Calculated properties

Q: What does ωB97X-D3(BJ) give for the product complex of the gas-phase ligand exchange Cu(acac)2 + Si2H6 → CuH(acac) + CH3C(O)CHC(CH3)OSiH2SiH3 (doublet; acac: acetylacetonate)?
A: The Cu-O distance (bond that the reaction breaks) is 3.55 Å, the Cu-O Mayer bond order (bond that the reaction breaks) is 0.00, the Si-H distance (bond that the reaction breaks) is 4.91 Å, the Si-H Mayer bond order (bond that the reaction breaks) is 0.00, the Cu-H distance (bond that the reaction forms) is 1.52 Å and the Cu-H Mayer bond order (bond that the reaction forms) is 0.91.

Q: What does harmonic transition-state theory on rev-vdW-DF2 give for the transfer of one hydrogen atom from Si<sub>3</sub>H<sub>8</sub>* to the surface, leaving SiH<sub>3</sub>SiHSiH<sub>3</sub>*, on NiSi(111) (Ni/Si-terminated, 2.6 preadsorbed PF<sub>3</sub>/nm²) (cell cross-section 1.16 nm^2) (remark: this method missed its lab check on clean surfaces' barriers)?
A: The log10 of the backward rate constant in s⁻¹ (300 °C, per site at unit coverages) is 0.5.

Q: What does LAK on r2SCAN geometries give for an O atom (of a hydroxyl; neighbours Zn at 1.96 Å (which has 4 O), In at 2.18 Å (6 O); H at 0.979 Å; 0.98 Å from the defect) at interstitial H (charge +1; as a hydroxyl; nearest metals Zn at 2.4 Å, Zn at 2.5 Å, In at 2.6 Å, Zn at 2.6 Å and Zn at 3.0 Å) in amorphous In-Zn oxide (In:Zn = 2:1) (remark: such values missed their lab check; a learned potential made the glass)?
A: The quadrupole coupling C_Q of ¹⁷O is -5.82 MHz and the field-gradient asymmetry η is 0.58.

Q: What does r²SCAN give for Cd migration by the vacancy mechanism in Ni2Al3 (P-3m1) (on Al's site, paired with a vacancy of Al) (remark: this method missed its lab check; an upper bound)?
A: The activation energy of diffusion at a fixed vacancy concentration is 0.76 eV.

Q: What does r2SCAN ΔSCF give for a Zn atom (with a share of the trapped electrons; neighbours O at 1.95, 2.02 and 2.03 Å; nearest metal Ga at 2.53 Å; 1.72 Å from the defect) at an O vacancy (charge 0; the missing O was bonded to 1 Ga and 3 Zn; nearest metals Ga at 1.6 Å, Zn at 1.7 Å, Zn at 1.9 Å, Zn at 2.4 Å and Zn at 3.4 Å) in amorphous InGaZnO_x (In/Ga/Zn molar ratio 2/1/3) (remark: not checked against measurements; a learned potential made the glass)?
A: The core-level Zn 2p binding-energy shift (relative to its element's mean in the defect-free film) is -0.13 eV.

Task: estimate the rev-vdW-DF2 result for CH<sub>3</sub>CH<sub>2</sub>I* dissociation to CH<sub>3</sub>CHI* + H* on PF<sub>3</sub>/Ir(111) with 2.9 PF<sub>3</sub> species/nm² (cell cross-section 1.03 nm^2) (remark: further bonds break past the saddle).
Answer: C-H distance in the transition state (breaking bond) 1.31 Å, magnitude of the transition state's imaginary frequency (rigid slab) 379 cm-1, net Bader charge on the adsorbate in the transition state 0.32 e and zero-point correction to the forward barrier -0.13 eV

Task: estimate the HSE06 ΔSCF on r2SCAN+rVV10 geometries result for an F atom (bonded to S, and to Zr of the surface) of intact adsorbed SF6 on OH-terminated m-ZrO<sub>2</sub>(-111) (4.5 bridging OH nm⁻²) (surface coverage 0.75 nm⁻²) (remark: its lab check passed, but had no case like this; less sure, as electrons probably drifted into a level that the hole pulls down).
Answer: core-level F 1s binding energy (from the vacuum level of the adsorbate-free surface, calibrated to one measured line) 693.79 eV

Task: estimate the rev-vdW-DF2 result for an ordered monolayer of the sulfonic acid C18H38O3S (R-SO3H → RSO3* + ½ H2, R = octadecyl) on bare Ta(110) substrate (molecules packed at 4.35 per nm², 1 to a cell) (remark: this kind of calculation missed its lab check; such changes were mostly too negative; its size may be too small, as electrons can leak through the layer).
Answer: change in work function on coating -3.44 eV

Q: What does optB86b-vdW on r2SCAN geometries give for Pt diffusion via vacancies in trigonal diniobium nitride (P-31m) (Nb sublattice, paired with V_Nb, rich limits at the elemental references or the onset of spontaneous vacancy formation, other compounds not considered) (remark: the same calculation in r2SCAN missed its lab check; diffusion in real samples may be far faster)?
A: The activation energy of diffusion with equilibrium vacancies (Nb-rich) is 5.83 eV and the activation energy of diffusion with equilibrium vacancies (N-rich) is 4.25 eV.

Q: What does r2SCAN-D4/SMD//B3LYP-D4 with no outer waters give for the aqueous conversion of [WO(C6H4O2)(OH)(H2O)2] (distorted octahedral, doublet, ligand bound by 2 phenolic O) to [WO(C6H4O2)(OH)(H2O)] (trigonal bipyramidal, doublet, ligand bound by 2 phenolic O) (balanced by liquid water; ligand, in any protonation state: catecholate) (remark: not checked against measurements)?
A: The standard Gibbs energy change at 25 °C is 3.2 kJ/mol.

Q: What does GGA-PBEsol give for Al-doped wurtzite Zn<sub>0.67</sub>Mg<sub>0.33</sub>O with Al on 12.5% of cation sites and charge-compensating vacancies on 6.25% of cation sites (stress-free, one Zn<sub>23</sub>Mg<sub>16</sub>Al<sub>6</sub>O<sub>48</sub> SQS, homogeneous ferroelectric reversal along the path through the layered-hexagonal nonpolar reference) (remark: not checked against measurements)?
A: The switching barrier is 26.4 meV per formula unit and the energy of the reversed state relative to the start, with the dopants left in place is -1.6 meV per formula unit.

Q: What does r2SCAN-D4//ωB97X-D3(BJ) give for the Sn(N(CH<sub>3</sub>)<sub>2</sub>)3(SiH<sub>3</sub>) + HN(CH<sub>3</sub>)<sub>2</sub> product channel of the gas-phase Sn(N(CH<sub>3</sub>)<sub>2</sub>)4 + SiH<sub>4</sub> reaction (remark: not checked against measurements)?
A: The activation enthalpy at 298 K (from separated reactants, singlet path) is 96.3 kJ/mol.